Computed values

[r2SCAN+rVV10] C4H6CaN6O8P2 (P21/c): electron effective mass along the a axis = 5.5 mₑ, effective electron mass in the b direction = 6.5 mₑ
[r²SCAN] SrPd2Ag3 (P6/mmm): orbital-resolved DOS at E_F for Sr 4d (eV⁻¹ per Sr atom) = 0.28, orbital-resolved DOS at E_F for Pd 4d (eV⁻¹ per Pd atom) = 0.16, orbital-resolved DOS at E_F for Ag 4d (eV⁻¹ per Ag atom) = 0.042
[r²SCAN] Pb8Y6OF32 (R-3): d_NN(Y–F) = 2.20 Å, d_NN(Pb–F) = 2.48 Å, d_NN(Pb–O) = 2.66 Å
[r2SCAN+rVV10] NaAgSnSe3 (P21/m): Se 4p-band center vs. VBM (occupied states) = -2.58 eV
[r2SCAN+rVV10] Cs3Sn2Br7 (I4/mmm): electron eff. mass (ab plane) = 0.17 mₑ, electron effective mass along c = 8.4 mₑ
[r²SCAN] UNiRuPt (Pmmm): unscreened intraband plasma energy = 3.00 eV, minimum unscreened ħω_p over polarizations = 2.69 eV, lowest-energy plasmon = 14.92 eV, solar absorptance of an opaque sample = 43 %, visible light transmittance of a 10 nm film = 15 %, energy width ΔE of the hyperbolic window = 0.00 eV
[r²SCAN] Y6PtAs2Se3 (C2/m): absorption cross section per unit volume of a small sphere in water from 400 to 700 nm = 14 μm²/μm³, absorption cross section per unit volume of a small sphere in water from 700 to 1350 nm = 15 μm²/μm³
[r²SCAN] La4MgAg (P4/mmm): imaginary part of the interband dielectric function at 3 eV = 8.1, imaginary part of the interband dielectric function at 5 eV = 3.7
[r²SCAN] Mg10TiSnO8(BO3)4 (C2/m): volume per atom = 10 Å³ per atom
[r²SCAN] Pu2F5 (Ibam): d_NN(Pu–F) = 2.45 Å
[r2SCAN+rVV10] NaPuSnBr6 (P-31c): electron effective mass m* = 20.00 mₑ
[r²SCAN] Zn13Ga3 (Amm2) (remark: elastically unstable): elastic modulus c44 = -13.0 GPa, elastic modulus c55 = 52.9 GPa, elastic modulus c66 = 65.1 GPa